{"formula": "ZrIr5P", "sg": "P4/mmm", "case": "Na substituting for Zr, 1 in 4", "xc": "SG4", "DOS near EF (about ±0.4 eV) [states/eV per atom]": 0.751}
{"formula": "MgLaAg", "sg": "P31m", "case": "Pt substituting for Ag (next to 3 La and 6 Mg), 1 in 9", "xc": "PET-MAD-S 1.6 (machine-learned potential)", "energy of substitution [eV]": -1.96}
{"formula": "Sc4SbAs3O12", "sg": "R3m", "xc": "MS2", "remark": "doubtful: it includes the strain energy of another functional's geometry", "formation enthalpy [eV atom⁻¹]": -2.51}
{"formula": "ordered InSe0.75S0.25", "sg": "P2/m", "xc": "r2SCAN+rVV10", "reciprocal of the direction-averaged inverse hole effective mass [m₀]": 0.290}